DFT results

[r2SCAN+rVV10] Tl3Pu2TiTe6 (space group C2/m): principal EFG component V_zz at the Ti site = 5.95 ×10²¹ V/m², Ti quadrupolar asymmetry parameter η_Q = 0.41, absolute value of eQV_zz/h at the titanium nucleus = 35.5 MHz, highest nuclear quadrupole resonance frequency of titanium = 7.48 MHz
[DFT-r2SCAN] Au3AgCa4 (space group I4/mmm): principal EFG component V_zz at the Ca site = -0.07 ×10²¹ V/m², Ca quadrupolar asymmetry parameter η_Q = 0.35, absolute value of eQV_zz/h at the calcium nucleus = 0.067 MHz, highest nuclear quadrupole resonance frequency of calcium = 0.014 MHz, principal EFG component V_zz at the Ag site = -0.66 ×10²¹ V/m², Ag quadrupolar asymmetry parameter η_Q = 0.00